When ordered AlGe0.5Si0.5 (Cm, #8) is calculated with rSCAN, the electronic DOS in a window of about ±0.2 eV centered on the Fermi energy is 0.392 states/eV per atom.
We ran r2SCAN on Cd2LaZn3 (P6/mmm, #191) (on the lattice of Mg2LaZn3) and found that its electronic DOS in a window of about ±0.2 eV centered on the Fermi energy is 0.372 states/eV per atom, its orientationally averaged unscreened plasma frequency is 4.191 eV, its basal-plane Drude plasma energy ħω_p is 3.869 eV, its bare c-axis plasma frequency ω_p,c is 4.771 eV, its ρ × λ (directional average) is 18.55 10⁻¹⁶ Ω m² and its ρλ perpendicular to the c-axis is 20.57 10⁻¹⁶ Ω m².
We ran mBEEF on TiVGe (P-62m, #189) and found that its electronic DOS in a window of about ±0.2 eV centered on the Fermi energy is 0.653 states/eV per atom, its spin polarization near E_F is -3.62 %, its largest single-site spin moment (m_max) is 1.756 μB and its energy relative to the P4/nmm phase is 61.80 meV/atom.
We ran WC on SrMg2PtIn (I4mm) and found that its electronic DOS in a window of about ±0.2 eV centered on the Fermi energy is 0.536 states/eV per atom.
We ran PBEsol on distrontium cuprate (Immm, #71) (-1% biaxial strain in the (010) plane) and found that its electronic DOS in a window of about ±0.2 eV centered on the Fermi energy is 0.113 states/eV per atom, its strain energy is 1.904 meV/atom and its direction-averaged in-plane stress σ_ip (positive for tension) is -2.196 GPa.
When Hf2InN (R3m) is calculated with AM05, the electronic DOS in a window of about ±0.2 eV centered on the Fermi energy is 0.360 states/eV per atom, the average electron speed at the Fermi level is 4.875 10⁵ m/s and the energy relative to the P63/mmc phase is 14.91 meV/atom.
When NbW4Mo (C2/m, #12) (+3% uniaxial strain along [010], other dimensions held) is calculated with vdW-DF2, the electronic DOS in a window of about ±0.2 eV centered on the Fermi energy is 0.447 states/eV per atom, the strain energy is 17.14 meV/atom and the stress along the uniaxial loading direction (positive for tension) is 10.48 GPa.
When ZrMoSe3Te (P3m1) (+3% shear strain between [1-100] and [0001]) is calculated with MS2, the electronic DOS in a window of about ±0.2 eV centered on the Fermi energy is 0.318 states/eV per atom.
We ran HSE06 on Sr3AlO (Pm-3m, #221) (on the lattice of Sr3InO) and found that its electronic DOS in a window of about ±0.2 eV centered on the Fermi energy is 0.409 states/eV per atom.
When AgZr (P-3m1, #164) is calculated with AM05, the electronic DOS in a window of about ±0.2 eV centered on the Fermi energy is 0.883 states/eV per atom.
We ran BEEF-vdW on Sr2PdPtPb6 (Amm2, #38) and found that its electronic DOS in a window of about ±0.2 eV centered on the Fermi energy is 0.423 states/eV per atom.
When LaAg2Al2 (I4/mmm, #139) is calculated with AM05, the electronic DOS in a window of about ±0.2 eV centered on the Fermi energy is 0.631 states/eV per atom.
We ran SCAN+rVV10 on Mg3Sc (P63/mmc) and found that its electronic DOS in a window of about ±0.2 eV centered on the Fermi energy is 0.895 states/eV per atom.
We ran PBEsol on Pt5Al3 (Cmmm, #65) and found that its electronic DOS in a window of about ±0.2 eV centered on the Fermi energy is 0.303 states/eV per atom, its Hill shear modulus is 83.55 GPa, its E_Hill is 223.1 GPa, its Hill-averaged Poisson ratio is 0.335, its longitudinal sound velocity v_l (polycrystalline) is 4.709 km/s and its shear sound speed (polycrystalline) is 2.344 km/s.
We ran LDA+SOC on FePdPt2 (P4/mmm, #123) (-0.75% uniaxial strain along [110]) and found that its electronic DOS in a window of about ±0.2 eV centered on the Fermi energy is 1.210 states/eV per atom, its largest single-site spin moment (m_max) is 3.063 μB and its maximum absolute site-resolved orbital moment m_orb is 0.089 μB.
We ran AM05 on Pt2CoAl3 (P4/mmm, #123) and found that its electronic DOS in a window of about ±0.2 eV centered on the Fermi energy is 0.542 states/eV per atom.
We ran r2SCAN-L on CaAl2Cu4 (I4/mmm, #139) (on the lattice of CaMg2Cu4) and found that its electronic DOS in a window of about ±0.2 eV centered on the Fermi energy is 0.336 states/eV per atom.
We ran PBEsol on Mn2CoAl (P4mm) (remark: doubtful) and found that its electronic DOS in a window of about ±0.2 eV centered on the Fermi energy is 0.346 states/eV per atom, its average electron speed at the Fermi level is 1.866 10⁵ m/s, its spin polarization near E_F is 76.44 %, its Hill shear modulus is 124.4 GPa, its E_Hill is 307.0 GPa and its elastic modulus C11 is 313.9 GPa.
When InVSe2 (P-6m2) (+0.75% shear strain between [0001] and [1-100]) is calculated with LDA, the electronic DOS in a window of about ±0.2 eV centered on the Fermi energy is 0.559 states/eV per atom and the average electron speed at the Fermi level is 3.501 10⁵ m/s.
We ran r2SCAN on Hf2C (P-31m, #162) (on the lattice of Nb2C) and found that its electronic DOS in a window of about ±0.2 eV centered on the Fermi energy is 0.797 states/eV per atom.
When BaSbAs (Amm2) (at 3 GPa) is calculated with HSEsol (remark: doubtful), the electronic DOS in a window of about ±0.2 eV centered on the Fermi energy is 0.234 states/eV per atom.
When TaNbAgNi (P4mm) is calculated with HISS+SOC, the electronic DOS in a window of about ±0.2 eV centered on the Fermi energy is 0.481 states/eV per atom and the average electron speed at the Fermi level is 3.544 10⁵ m/s.
We ran OFR2 on L12 TiIr3 (Pm-3m) and found that its electronic DOS in a window of about ±0.2 eV centered on the Fermi energy is 0.686 states/eV per atom and its average electron speed at the Fermi level is 4.755 10⁵ m/s.
We ran r2SCAN on PtCoO2 (R-3m) (at 15 GPa) and found that its electronic DOS in a window of about ±0.2 eV centered on the Fermi energy is 0.123 states/eV per atom.